crystal	system	theory	remark	result
Pca21-phase HfO₂ doped with 3.12% La and 3.12% Y (cation-site basis) and containing 1.56% compensating O vacancies (O-site basis)	no applied stress, random alloy modelled by one Hf₃₀LaYO₆₃ SQS, single-domain, axis convention: 1 the longest axis, 3 parallel to P on the fluorite-referenced branch	r²SCAN+rVV10	not checked against measurements	piezoelectric coefficient d33 -2.5 pm/V; piezoelectric coefficient d31 -2.0 pm/V; piezoelectric coefficient d32 -2.6 pm/V; piezoelectric coefficient d15 -2.4 pm/V; piezoelectric coefficient d24 6.1 pm/V; film piezoelectric modulus d33,f under substrate clamping, along c -3.93 pm/V
polar orthorhombic (Pca21) HfO2 with Ba on 6.25% of the cation sites and W on 6.25% of the cation sites	stress-free, one quasi-random Hf28Ba2W2O64 cell, single domain, axis 1 the long one and 3 along the polarization as counted from fluorite	DFT (r2SCAN)	not checked against measurements; uncertain, as one strain is very soft	piezoelectric coefficient d33 -3.1 pm/V; piezoelectric coefficient d31 -16.2 pm/V; piezoelectric coefficient d32 -0.6 pm/V; piezoelectric coefficient d15 -9.6 pm/V; piezoelectric coefficient d24 7.8 pm/V
Sr-doped, O-deficient Pca2_1 Hf₀.₅Zr₀.₅O₂ with Sr on 3.12% of cation sites and O vacancies on 1.56% (charge-compensating) plus 3.12% (uncompensated) of the O sites	no applied stress, random alloy modelled by one Zr₁₆Hf₁₅SrO₆₁ SQS, single-domain, axis convention: 1 the longest axis, 3 parallel to P on the fluorite-referenced branch	DFT-PBEsol	not checked against measurements	piezoelectric coefficient d33 -2.5 pm/V; piezoelectric coefficient d31 -0.9 pm/V; piezoelectric coefficient d32 -2.3 pm/V; piezoelectric coefficient d15 0.7 pm/V; piezoelectric coefficient d24 10.0 pm/V; film piezoelectric modulus d33,f under substrate clamping, along c -3.63 pm/V
polar orthorhombic (Pca21) ZrO2 with Y on 3.12% of the cation sites, Gd on 3.12% of the cation sites and compensating vacancies on 1.56% of the O sites	stress-free, one quasi-random Zr30YGdO63 cell, single domain, axis 1 the long one and 3 along the polarization as counted from fluorite	DFT (LDA)	not checked against measurements	piezoelectric coefficient d33 -3.7 pm/V; piezoelectric coefficient d31 0.6 pm/V; piezoelectric coefficient d32 -3.4 pm/V; piezoelectric coefficient d15 -1.1 pm/V; piezoelectric coefficient d24 9.4 pm/V; film piezoelectric modulus d33,f under substrate clamping, along c -4.65 pm/V